Computed values

gaseous Fe(CO)4(NH3) (name: amminetetracarbonyliron) was studied in B2GP-PLYP-D3(BJ)//ωB97X-D3(BJ) (remark: not checked against measurements; the double hybrid and the other functionals disagree), where its vertical ionization energy equals 8.70 eV and its adiabatic ionization energy equals 8.11 eV.

Within ωB97M-V//ωB97X-D3(BJ), gaseous SiF3(OtBu) (name: (tert-butoxy)trifluorosilane) (remark: not checked against measurements) is found to have a vertical ionization energy of 11.19 eV, an adiabatic ionization energy of 10.13 eV, an adiabatic electron affinity (the anion is in loosely held pieces) of 0.15 eV and an anion vertical detachment energy (the anion is in loosely held pieces) of 3.20 eV.

gaseous Mo(tBu)Cl5 (name: (tert-butyl)pentachloromolybdenum) was studied in ωB97M-V//ωB97X-D3(BJ) (remark: not checked against measurements; the neutral has a lower form), where its vertical ionization energy equals 9.36 eV, its adiabatic ionization energy (the cation is rearranged) equals 6.11 eV and its vertical electron affinity equals 3.98 eV.

gaseous P(OH)2 (name: dihydroxophosphorus) was studied in CCSD(T)//ωB97X-D3(BJ) (remark: not checked against measurements), where its vertical ionization energy equals 7.58 eV and its adiabatic ionization energy equals 7.11 eV.

gaseous MoO2H2 (name: dihydridodioxomolybdenum) was studied in B2GP-PLYP-D3(BJ)//ωB97X-D3(BJ) (remark: not checked against measurements; spin-contaminated), where its vertical ionization energy equals 12.52 eV.

Within r2SCAN-D4//ωB97X-D3(BJ), gaseous GeCl(OEt) (name: chloro(ethoxo)germanium) (remark: not checked against measurements) is found to have a vertical ionization energy of 9.86 eV, an adiabatic ionization energy of 9.30 eV, a vertical electron affinity of 0.55 eV, an adiabatic electron affinity of 0.89 eV and an anion vertical detachment energy of 1.31 eV.

gaseous C6H5Cl (name: chlorobenzene) was studied in CCSD(T)//ωB97X-D3(BJ), where its vertical ionization energy equals 9.26 eV and its adiabatic ionization energy equals 9.05 eV.

gaseous AlCl3(NH3) (name: amminetrichloroaluminium) was studied in PBE0-D3(BJ)//ωB97X-D3(BJ) (remark: not checked against measurements), where its vertical ionization energy equals 10.48 eV, its adiabatic ionization energy equals 10.10 eV, its vertical electron affinity equals 0.24 eV, its adiabatic electron affinity equals 0.40 eV and its anion vertical detachment energy equals 0.46 eV.

Within PBE0-D3(BJ)//ωB97X-D3(BJ), gaseous SnHCl2 (name: dichlorohydridotin) (remark: not checked against measurements) is found to have a vertical ionization energy of 9.18 eV, an adiabatic ionization energy of 8.24 eV, a vertical electron affinity of 2.45 eV, an adiabatic electron affinity of 3.16 eV and an anion vertical detachment energy of 3.58 eV.

gaseous SiCl2(SMe2) (name: dichloro(dimethyl sulfide)silicon) was studied in B2GP-PLYP-D3(BJ)//ωB97X-D3(BJ) (remark: not checked against measurements), where its vertical ionization energy equals 8.25 eV, its adiabatic ionization energy equals 7.51 eV, its adiabatic electron affinity (the anion is in loosely held pieces) equals 0.71 eV and its anion vertical detachment energy (the anion is in loosely held pieces) equals 1.68 eV.

gaseous GeBr (name: bromogermylidyne radical) was studied in CCSD(T)//ωB97X-D3(BJ) (remark: not checked against measurements), where its vertical ionization energy equals 7.41 eV, its adiabatic ionization energy equals 7.31 eV, its vertical electron affinity equals 1.23 eV, its adiabatic electron affinity equals 1.40 eV and its anion vertical detachment energy equals 1.54 eV.

gaseous AlMe(iBu) (name: isobutyl(methyl)aluminium) was studied in r2SCAN-D4//ωB97X-D3(BJ) (remark: not checked against measurements), where its vertical ionization energy equals 6.80 eV, its vertical electron affinity equals 0.45 eV, its adiabatic electron affinity equals 0.82 eV and its anion vertical detachment energy equals 1.06 eV.

gaseous Cu(NMe2)2 (name: bis(dimethylamido)copper) was studied in PBE0-D3(BJ)//ωB97X-D3(BJ) (remark: not checked against measurements; the double hybrid and the other functionals disagree), where its vertical ionization energy equals 6.55 eV, its vertical electron affinity equals 1.02 eV and its adiabatic electron affinity equals 1.32 eV.

Within PBE0-D3(BJ)//ωB97X-D3(BJ), gaseous Zn(NEt2) (name: (diethylamido)zinc) (remark: not checked against measurements) is found to have a vertical ionization energy of 7.19 eV, a vertical electron affinity of 0.96 eV, an adiabatic electron affinity of 1.26 eV and an anion vertical detachment energy of 1.57 eV.

gaseous GaMe2(OMe) (name: methoxodimethylgallium) was studied in B2GP-PLYP-D3(BJ)//ωB97X-D3(BJ) (remark: not checked against measurements), where its vertical ionization energy equals 9.82 eV and its adiabatic ionization energy equals 8.91 eV.

gaseous PS (name: phosphorus monosulfide) was studied in ωB97M-V//ωB97X-D3(BJ) (remark: not checked against measurements), where its vertical ionization energy equals 7.93 eV, its adiabatic ionization energy equals 7.83 eV, its vertical electron affinity equals 1.30 eV, its adiabatic electron affinity equals 1.49 eV and its anion vertical detachment energy equals 1.63 eV.

Within ωB97M-V//ωB97X-D3(BJ), gaseous Ga(EtCp)Me (name: (ethylcyclopentadienyl)(methyl)gallium) (remark: not checked against measurements) is found to have a vertical ionization energy of 6.72 eV, an adiabatic ionization energy of 5.17 eV, a vertical electron affinity of 0.77 eV, an adiabatic electron affinity (the anion is rearranged) of 1.67 eV and an anion vertical detachment energy (the anion is rearranged) of 2.39 eV.

Within CCSD(T)//ωB97X-D3(BJ), gaseous BiH3 (name: bismuth trihydride) (remark: not checked against measurements) is found to have a vertical ionization energy of 9.78 eV and an adiabatic ionization energy (the cation is rearranged) of 8.25 eV.

gaseous LuF2 (name: lutetium difluoride) was studied in B2GP-PLYP-D3(BJ)//ωB97X-D3(BJ) (remark: not checked against measurements), where its vertical ionization energy equals 7.08 eV, its adiabatic ionization energy equals 7.02 eV, its vertical electron affinity equals 1.30 eV, its adiabatic electron affinity equals 1.36 eV and its anion vertical detachment energy equals 1.40 eV.

Within CCSD(T)//ωB97X-D3(BJ), gaseous SnF2Br2 (name: dibromodifluorotin) (remark: not checked against measurements) is found to have a vertical ionization energy of 11.69 eV, an adiabatic ionization energy of 11.21 eV, a vertical electron affinity of 1.39 eV, an adiabatic electron affinity of 2.55 eV and an anion vertical detachment energy of 3.67 eV.

gaseous Sb(SH)3 (name: tris(sulfanyl)antimony) was studied in PBE0-D3(BJ)//ωB97X-D3(BJ) (remark: not checked against measurements), where its vertical ionization energy equals 8.90 eV, its adiabatic ionization energy equals 8.54 eV, its vertical electron affinity equals 0.17 eV, its adiabatic electron affinity equals 1.18 eV and its anion vertical detachment energy equals 2.65 eV.

Within B2GP-PLYP-D3(BJ)//ωB97X-D3(BJ), gaseous LaO (name: lanthanum monoxide) (remark: not checked against measurements) is found to have a vertical ionization energy of 5.38 eV, an adiabatic ionization energy of 5.29 eV and a vertical electron affinity of 0.95 eV.

gaseous GaCpCl2 (name: dichloro(cyclopentadienyl)gallium) was studied in ωB97M-V//ωB97X-D3(BJ) (remark: not checked against measurements), where its vertical ionization energy equals 9.23 eV, its adiabatic ionization energy (the cation is rearranged) equals 8.48 eV, its adiabatic electron affinity (the anion is rearranged) equals 1.48 eV and its anion vertical detachment energy (the anion is rearranged) equals 2.99 eV.

Within CCSD(T)//ωB97X-D3(BJ), gaseous CH2(SiMe3)2 (name: bis(trimethylsilyl)methane) is found to have a vertical ionization energy of 9.75 eV and an adiabatic ionization energy of 8.85 eV.

gaseous GaMe(NHtBu) (name: (tert-butylamido)(methyl)gallium) was studied in ωB97M-V//ωB97X-D3(BJ) (remark: not checked against measurements), where its vertical ionization energy equals 7.18 eV, its adiabatic ionization energy equals 5.81 eV, its vertical electron affinity equals 0.75 eV, its adiabatic electron affinity equals 1.26 eV and its anion vertical detachment energy equals 1.59 eV.

Within r2SCAN-D4//ωB97X-D3(BJ), gaseous ZnBrI (name: bromoiodozinc) (remark: this method's mean absolute error is over its lab check's limit) is found to have a vertical ionization energy of 9.64 eV.

gaseous WO(OH)2 (name: dihydroxooxotungsten) was studied in PBE0-D3(BJ)//ωB97X-D3(BJ) (remark: not checked against measurements), where its vertical ionization energy equals 7.94 eV, its adiabatic ionization energy equals 7.76 eV, its vertical electron affinity equals 0.23 eV, its adiabatic electron affinity equals 0.89 eV and its anion vertical detachment energy equals 1.48 eV.

Within r2SCAN-D4//ωB97X-D3(BJ), gaseous HfCl2I (name: dichloroiodohafnium) (remark: not checked against measurements) is found to have a vertical ionization energy of 7.85 eV, an adiabatic ionization energy of 7.60 eV and an adiabatic electron affinity of 1.13 eV.

Within r2SCAN-D4//ωB97X-D3(BJ), gaseous AlMe(vinyl) (name: methyl(vinyl)aluminium) (remark: not checked against measurements) is found to have a vertical ionization energy of 7.13 eV, an adiabatic ionization energy of 6.32 eV, a vertical electron affinity of 0.46 eV, an adiabatic electron affinity of 0.84 eV and an anion vertical detachment energy of 1.10 eV.

Within PBE0-D3(BJ)//ωB97X-D3(BJ), gaseous InMeEt (name: ethyl(methyl)indium) (remark: not checked against measurements) is found to have a vertical ionization energy of 6.67 eV, an adiabatic ionization energy of 5.73 eV, a vertical electron affinity of 0.73 eV, an adiabatic electron affinity of 1.17 eV and an anion vertical detachment energy of 1.37 eV.

gaseous CHBr (name: bromomethylene) was studied in CCSD(T)//ωB97X-D3(BJ) (remark: a ground state's spin is unsure; spin-contaminated), where its vertical ionization energy equals 9.45 eV and its adiabatic ionization energy equals 8.94 eV.

gaseous AsCl2(NCO) (name: dichloro(isocyanato)arsine) was studied in B2GP-PLYP-D3(BJ)//ωB97X-D3(BJ) (remark: not checked against measurements), where its vertical ionization energy equals 10.98 eV, its adiabatic ionization energy equals 10.19 eV, its vertical electron affinity equals 0.05 eV, its adiabatic electron affinity equals 1.87 eV and its anion vertical detachment energy equals 3.74 eV.